DFT results

Formula & Symmetry & Method & Formation energy [eV per atom] \\
\hline
Si$_{8}$C$_{2}$Sn$_{3}$Ge$_{3}$ & C2 & r2SCAN & 0.30 \\